Calculated properties

Mg solute atom at the [1$\bar{1}$0]-axis Σ11 symmetric tilt CSL boundary on the (113) plane of fcc Ir, substitutional at an Ir site 2.3 Å from the GB plane, one solute per 0.86 nm²; DFT (r2SCAN) (remark: this method missed its lab check); impurity segregation energy with respect to the substitutional position in bulk Ir (negative = attractive) 0.05 eV